Simulation summary

| crystal | symmetry | system | method | theoretical largest spacing between adjacent energy levels near the Fermi level [eV] | theoretical HOMO-LUMO energy gap ΔE$_{HL}$ [eV] |
|---|---|---|---|---|---|
| Zn$_{7}$S$_{4}$Se$_{3}$ | R3m | Te dopant on a Se site (TeSe) (site 1 of 3), substituted fraction x = 1/9 | optB88-vdW | 1.088 | 1.088 |